vdW-DF-cx predicts that the (110) surface plane of Al2FeIr (Fm-3m) (thickness t = 8.3 Å) has a work function Φ of 4.72 eV.

DFT (PBEsol) gives a sheet of ZrTiTe2P a work function Φ of 5.03 eV.